Formula & Symmetry & Theory & Calculated band gap [eV] \\
\hline
FePt4Ni7 & No. 2 & r2SCAN & 0.00 \\